{"formula": "bare a-InGaZnO4", "case": "F atom (bonded to Zn and In of the surface) of reacted HF (split into F (on In and Zn) and H (on O)), at a coverage of 0.86/nm²", "xc": "r2SCAN on r2SCAN+rVV10 geometries", "remark": "one small patch, and a learned potential made the glass; other products may be lower", "Bader charge of F (ground state) [e]": -0.79, "Bader charge of F (with the core hole, counting its charge) [e]": -0.07, "adsorbate's gain of Bader electrons with the core hole (which overstates the charge transfer)": 0.27}
{"formula": "Sn(NMe2)4 adsorbed on 4H-SiC(0001), with one OH on each top Si atom", "case": "coverage 1.02 per nm², intact", "xc": "r2SCAN+rVV10", "remark": "not checked against measurements; an idealized termination", "adsorption energy (negative if bound) [eV]": -0.89}
{"formula": "gaseous RuF6", "case": "name: ruthenium hexafluoride", "xc": "ωB97M-V//ωB97X-D3(BJ)", "remark": "not checked against measurements; the double hybrid and the other functionals disagree; probably too low, as the hole spreads too widely", "vertical ionization energy [eV]": 13.70}
{"formula": "pristine (-111) facet of m-HfO2", "case": "Hf atom (bonded to 4 N, and to 2 O of the surface) of intact adsorbed Hf(NMe2)4, at a coverage of 0.76/nm²", "xc": "r2SCAN ΔSCF on r2SCAN+rVV10 geometries", "remark": "its lab check passed, but had no case like this; its calibration, in a metal, may not carry over; less sure for a transition metal in a compound", "core-level Hf 4f7/2 binding energy (from the vacuum level of the adsorbate-free surface, calibrated to one measured line) [eV]": 20.59}